orthorhombic CuHoS2 (space group Pnma)
functional: r2SCAN
rms displacement along one axis at 0 K (Ho): 0.035 Å
rms displacement along one axis at 0 K (Cu): 0.055 Å
rms displacement along one axis at 0 K (S): 0.050 Å

rhombohedral CaTl2O2 (space group R-3m)
functional: r2SCAN+rVV10
rms displacement along one axis at 0 K (Tl): 0.038 Å
rms displacement along one axis at 0 K (Ca): 0.046 Å
rms displacement along one axis at 0 K (O): 0.062 Å

LT-NiMg2H4
functional: r2SCAN
rms displacement along one axis at 0 K (Mg): 0.061 Å
rms displacement along one axis at 0 K (Ni): 0.043 Å
rms displacement along one axis at 0 K (H): 0.148 Å

orthorhombic NiMnSi (space group Pnma)
functional: r2SCAN
rms displacement along one axis at 0 K (Mn): 0.041 Å
rms displacement along one axis at 0 K (Ni): 0.039 Å
rms displacement along one axis at 0 K (Si): 0.045 Å

orthorhombic HfGe2 (space group Cmcm)
functional: r2SCAN
rms displacement along one axis at 0 K (Hf): 0.030 Å
rms displacement along one axis at 0 K (Ge): 0.039 Å

rhombohedral In2C3N6 (space group R-3c)
functional: r2SCAN
rms displacement along one axis at 0 K (In): 0.036 Å
rms displacement along one axis at 0 K (C): 0.058 Å
rms displacement along one axis at 0 K (N): 0.064 Å

tetragonal Bi4Ni4Zr3 (space group I-42m)
functional: r2SCAN
rms displacement along one axis at 0 K (Zr): 0.035 Å
rms displacement along one axis at 0 K (Ni): 0.041 Å
rms displacement along one axis at 0 K (Bi): 0.030 Å

monoclinic ZrSrGeO5 (space group C2/c)
functional: r2SCAN
rms displacement along one axis at 0 K (Sr): 0.047 Å
rms displacement along one axis at 0 K (Zr): 0.034 Å
rms displacement along one axis at 0 K (Ge): 0.035 Å
rms displacement along one axis at 0 K (O): 0.059 Å